Cu21W11Se2S42 (C2) by r²SCAN → G-modulus 15 GPa, Young's modulus of elasticity 36 GPa
orthorhombic thallium silver cadmium selenide (TlAgCd2Se4) (Pmn21, no. 31) by r2SCAN+rVV10 → cell volume per atom 28.6 Å³/atom
orthorhombic Fe10Pd17Al3 intermetallic (Cmmm, no. 65) by r²SCAN → cell volume per atom 14.0 Å³/atom
monoclinic SbAsSeS2 (P21/c, no. 14), scheme: MBD-FI, parts: layers by HSE06+TS (on r2SCAN+D4's structures) → E_exf (HSE06+TS) 17.0 meV/Å²
monoclinic magnesium tungsten oxide (MgW5O16) (Pc, no. 7) by r2SCAN+U → maximum local magnetic moment 0.79 μ_B, volume magnetization μ_0M 0.00 T, magnetic energy difference ΔE = E_other − E_FM (lowest-energy other order) -6 meV per magnetic atom
monoclinic Li2Ta5Ru3Ir3Al2Sn3 (C2, no. 5), (40-1) slab by r²SCAN (remark: may be polar) → surface formation energy 2.45 J/m^2
cubic magnesium zirconium nitride (MgZr3N4) (Pm-3m, no. 221) by r²SCAN → area-weighted mean surface energy from the Wulff construction 1.51 J/m^2, relative area of the most exposed facet family in the Wulff construction 100 %, particle flatness (Wulff model) 1, elongation of the crystal's equilibrium form 1, equilibrium crystal shape (ECS) sphericity Ψ 0.81, energy of formation of a 5 nm nanocrystal -1.649 eV/atom
orthorhombic lanthanum titanium niobium oxide (LaTiNbO6) (P212121, no. 19) by r²SCAN → cell volume per atom 12.6 Å³/atom